| formula | space group | case | method | result |
|---|---|---|---|---|
| In7P6As | P1 | Si_P (site 1 of 3), 1 in 18 | r2SCAN | unit cell dimension a 5.936 Å; b 7.277 Å; lattice parameter c 9.413 Å; avg. dopant–NN distance (4 neighbors) 2.557 Å; ΔV_atom/V_atom 0.356 % |
| Ca3Ga2Ge4 | C2/m | As_Ge (next to 1 Ga and 2 Ge), 1 in 12 | r2SCAN | unit cell dimension a 12.04 Å; b 4.067 Å; lattice parameter c 8.781 Å; avg. dopant–NN distance (3 neighbors) 2.670 Å; ΔV_atom/V_atom 0.439 % |